{"formula": "ordered Zn0.25Cd0.75SbP", "sg": "No. 1", "xc": "MACE-MPA-0 (machine-learned potential)", "Voigt–Reuss–Hill shear modulus [GPa]": 12.02, "E_VRH [GPa]": 31.99, "max. Γ phonon freq. (computed cell) [cm^-1]": 347.8, "alloy formation enthalpy from the C2 parent compounds CdSbP and ZnSbP [meV/atom]": 0.370, "Poisson's ratio (Voigt–Reuss–Hill average)": 0.331, "speed of sound (longitudinal, polycrystalline) [km s⁻¹]": 3.011}
{"formula": "ordered ScCuSTe0.5Se0.5", "sg": "No. 8", "xc": "SevenNet-l3i5+D3(BJ) (machine-learned potential)", "Voigt–Reuss–Hill shear modulus [GPa]": 25.32, "E_VRH [GPa]": 66.92, "max. Γ phonon freq. (computed cell) [cm^-1]": 297.5, "alloy formation enthalpy from the C2/m parent compounds ScCuSSe and ScCuSTe [meV/atom]": 12.25, "Poisson's ratio (Voigt–Reuss–Hill average)": 0.321, "speed of sound (longitudinal, polycrystalline) [km s⁻¹]": 4.349}
{"formula": "ordered Ba0.25Sr0.75InN", "sg": "No. 107", "xc": "PET-OMAD-S (machine-learned potential)", "Voigt–Reuss–Hill shear modulus [GPa]": 35.04, "E_VRH [GPa]": 88.09, "max. Γ phonon freq. (computed cell) [cm^-1]": 588.2, "alloy formation enthalpy from the P4/nmm parent compounds SrInN and BaInN [meV/atom]": 16.38, "Poisson's ratio (Voigt–Reuss–Hill average)": 0.257, "speed of sound (longitudinal, polycrystalline) [km s⁻¹]": 4.226}
{"formula": "AcGaF6", "sg": "R-3m", "xc": "PET-MAD-S 1.6+D3(BJ) (machine-learned potential)", "Voigt–Reuss–Hill shear modulus [GPa]": 54.82, "E_VRH [GPa]": 141.0, "single-crystal elastic constant C11 [GPa]": 189.4, "single-crystal elastic constant C12 [GPa]": 72.45, "single-crystal elastic constant C13 [GPa]": 57.20, "single-crystal elastic constant C33 [GPa]": 237.9}
{"formula": "Hf3VAl2C2", "sg": "P3m1", "xc": "PBEsol", "Voigt–Reuss–Hill shear modulus [GPa]": 106.1, "E_VRH [GPa]": 255.6, "single-crystal elastic constant C11 [GPa]": 276.4, "single-crystal elastic constant C12 [GPa]": 57.39, "single-crystal elastic constant C13 [GPa]": 92.36, "single-crystal elastic constant C33 [GPa]": 262.0}
{"formula": "ordered PtSi0.5Ge1.5", "sg": "No. 224", "xc": "SevenNet-l3i5 (machine-learned potential)", "Voigt–Reuss–Hill shear modulus [GPa]": 8.50, "E_VRH [GPa]": 24.90, "max. Γ phonon freq. (computed cell) [cm^-1]": 227.4, "alloy formation enthalpy from the Fm-3m parent compounds PtSi2 and PtGe2 [meV/atom]": 30.15, "Poisson's ratio (Voigt–Reuss–Hill average)": 0.464, "speed of sound (longitudinal, polycrystalline) [km s⁻¹]": 3.569}
{"formula": "ordered CdIn1.5Ga0.5O4", "sg": "No. 166", "xc": "PET-OMAD-S (machine-learned potential)", "Voigt–Reuss–Hill shear modulus [GPa]": 39.07, "E_VRH [GPa]": 107.4, "single-crystal elastic constant C11 [GPa]": 210.0, "single-crystal elastic constant C12 [GPa]": 130.6, "single-crystal elastic constant C13 [GPa]": 98.22, "single-crystal elastic constant C33 [GPa]": 209.4}
{"formula": "CdY2ScC", "sg": "No. 123", "xc": "PET-MAD-S 1.6 (machine-learned potential)", "Voigt–Reuss–Hill shear modulus [GPa]": 57.89, "E_VRH [GPa]": 140.1, "single-crystal elastic constant C11 [GPa]": 156.4, "single-crystal elastic constant C12 [GPa]": 12.32, "single-crystal elastic constant C13 [GPa]": 54.71, "single-crystal elastic constant C33 [GPa]": 184.7}
{"formula": "Y2ZnAl", "sg": "No. 44", "xc": "PET-OMAD-S (machine-learned potential)", "Voigt–Reuss–Hill shear modulus [GPa]": 28.71, "E_VRH [GPa]": 73.92, "total energy with respect to the Fm-3m structure [meV/atom]": 69.18, "Poisson's ratio (Voigt–Reuss–Hill average)": 0.287, "speed of sound (longitudinal, polycrystalline) [km s⁻¹]": 4.368, "transverse acoustic velocity vT in polycrystalline form [km s⁻¹]": 2.387}
{"formula": "CuGePS", "sg": "No. 160", "xc": "PET-OMAD-S (machine-learned potential)", "Voigt–Reuss–Hill shear modulus [GPa]": 36.73, "E_VRH [GPa]": 96.24, "single-crystal elastic constant C11 [GPa]": 133.3, "single-crystal elastic constant C12 [GPa]": 58.73, "single-crystal elastic constant C13 [GPa]": 52.29, "single-crystal elastic constant C33 [GPa]": 170.5}
{"formula": "Pb2Mn2S3Te", "sg": "Pm", "xc": "MACE-MPA-0 (machine-learned potential)", "remark": "not the ground state", "Voigt–Reuss–Hill shear modulus [GPa]": 5.55, "E_VRH [GPa]": 15.80, "Poisson's ratio (Voigt–Reuss–Hill average)": 0.424, "speed of sound (longitudinal, polycrystalline) [km s⁻¹]": 2.799, "transverse acoustic velocity vT in polycrystalline form [km s⁻¹]": 1.018, "elastic-constant Debye temperature TD [K]": 112.0}
{"formula": "ordered LiAl0.5Ga0.5Se2", "sg": "No. 82", "xc": "PET-OMAD-S (machine-learned potential)", "Voigt–Reuss–Hill shear modulus [GPa]": 16.72, "E_VRH [GPa]": 43.70, "single-crystal elastic constant C11 [GPa]": 53.18, "single-crystal elastic constant C12 [GPa]": 25.38, "single-crystal elastic constant C13 [GPa]": 32.75, "single-crystal elastic constant C33 [GPa]": 52.27}
{"formula": "Mg4Ta2O9", "sg": "No. 176", "xc": "SevenNet-l3i5 (machine-learned potential)", "Voigt–Reuss–Hill shear modulus [GPa]": 59.29, "E_VRH [GPa]": 152.6, "single-crystal elastic constant C11 [GPa]": 254.4, "single-crystal elastic constant C12 [GPa]": 113.9, "single-crystal elastic constant C13 [GPa]": 55.16, "single-crystal elastic constant C33 [GPa]": 164.5}
{"formula": "ordered RhClI1.5Br0.5", "sg": "No. 1", "xc": "rVV10", "Voigt–Reuss–Hill shear modulus [GPa]": 10.20, "E_VRH [GPa]": 26.73, "max. Γ phonon freq. (computed cell) [cm^-1]": 266.9, "alloy formation enthalpy from the C2/m parent compounds RhClI2 and RhClBr2 [meV/atom]": 1.042, "Poisson's ratio (Voigt–Reuss–Hill average)": 0.310}
{"formula": "InGaAl3As5", "sg": "Imm2", "xc": "PET-OMAD-S (machine-learned potential)", "Voigt–Reuss–Hill shear modulus [GPa]": 32.65, "E_VRH [GPa]": 83.67, "Poisson's ratio (Voigt–Reuss–Hill average)": 0.281, "empirical-model Hv [GPa]": 4.931, "speed of sound (longitudinal, polycrystalline) [km s⁻¹]": 4.907, "transverse acoustic velocity vT in polycrystalline form [km s⁻¹]": 2.708}
{"formula": "ordered Hf1.5Zr0.25Ti0.25Rh", "sg": "No. 107", "xc": "PET-MAD-S 1.6 (machine-learned potential)", "Voigt–Reuss–Hill shear modulus [GPa]": 46.47, "E_VRH [GPa]": 124.4, "max. Γ phonon freq. (computed cell) [cm^-1]": 227.1, "alloy formation enthalpy from the P4mm parent compounds Hf3ZrRh2 and Hf3TiRh2 [meV/atom]": 9.363, "Poisson's ratio (Voigt–Reuss–Hill average)": 0.338, "speed of sound (longitudinal, polycrystalline) [km s⁻¹]": 3.947}
{"formula": "RuGaGe", "sg": "No. 216", "xc": "PET-OMat-S (machine-learned potential)", "Voigt–Reuss–Hill shear modulus [GPa]": 17.29, "E_VRH [GPa]": 49.45, "single-crystal elastic constant C11 [GPa]": 136.4, "single-crystal elastic constant C12 [GPa]": 108.8, "single-crystal elastic constant C44 [GPa]": 20.10, "Poisson's ratio (Voigt–Reuss–Hill average)": 0.430}
{"formula": "NbAg5", "sg": "No. 123", "xc": "MACE-MPA-0 (machine-learned potential)", "Voigt–Reuss–Hill shear modulus [GPa]": 23.03, "E_VRH [GPa]": 63.94, "single-crystal elastic constant C11 [GPa]": 159.8, "single-crystal elastic constant C12 [GPa]": 54.33, "single-crystal elastic constant C13 [GPa]": 78.35, "single-crystal elastic constant C33 [GPa]": 119.0}
{"formula": "BaIr2Sb2", "sg": "No. 139", "xc": "PET-OMat-S (machine-learned potential)", "Voigt–Reuss–Hill shear modulus [GPa]": 22.49, "E_VRH [GPa]": 59.84, "single-crystal elastic constant C11 [GPa]": 113.9, "single-crystal elastic constant C12 [GPa]": 64.98, "single-crystal elastic constant C13 [GPa]": 51.64, "single-crystal elastic constant C33 [GPa]": 49.61}
{"formula": "CdHgZnSe3", "sg": "Cc", "xc": "Stillinger-Weber (force field)", "Voigt–Reuss–Hill shear modulus [GPa]": 25.31, "E_VRH [GPa]": 66.06, "max. Γ phonon freq. (computed cell) [cm^-1]": 308.9, "alloy formation enthalpy from the Imm2 parent compounds Cd2ZnSe3 and Hg2ZnSe3 [meV/atom]": 0.119, "Poisson's ratio (Voigt–Reuss–Hill average)": 0.305, "speed of sound (longitudinal, polycrystalline) [km s⁻¹]": 3.717}
{"formula": "SrPtGa", "sg": "No. 194", "xc": "SevenNet-l3i5 (machine-learned potential)", "Voigt–Reuss–Hill shear modulus [GPa]": 14.40, "E_VRH [GPa]": 40.06, "single-crystal elastic constant C11 [GPa]": 96.03, "single-crystal elastic constant C12 [GPa]": 76.97, "single-crystal elastic constant C13 [GPa]": 44.57, "single-crystal elastic constant C33 [GPa]": 62.50}
{"formula": "Ba3In2Zn", "sg": "P4/mmm", "xc": "PBEsol", "Voigt–Reuss–Hill shear modulus [GPa]": 13.92, "E_VRH [GPa]": 35.18, "single-crystal elastic constant C11 [GPa]": 33.40, "single-crystal elastic constant C12 [GPa]": 16.78, "single-crystal elastic constant C13 [GPa]": 22.39, "single-crystal elastic constant C33 [GPa]": 34.96}
{"formula": "LaWN3", "sg": "No. 11", "xc": "r2SCAN", "Voigt–Reuss–Hill shear modulus [GPa]": 45.13, "E_VRH [GPa]": 118.1, "Poisson's ratio (Voigt–Reuss–Hill average)": 0.309, "speed of sound (longitudinal, polycrystalline) [km s⁻¹]": 4.756, "transverse acoustic velocity vT in polycrystalline form [km s⁻¹]": 2.502}
{"formula": "AgFeSb", "sg": "No. 129", "xc": "PET-OMat-S (machine-learned potential)", "Voigt–Reuss–Hill shear modulus [GPa]": 25.26, "E_VRH [GPa]": 68.34, "single-crystal elastic constant C11 [GPa]": 113.7, "single-crystal elastic constant C12 [GPa]": 70.71, "single-crystal elastic constant C13 [GPa]": 48.93, "single-crystal elastic constant C33 [GPa]": 131.9}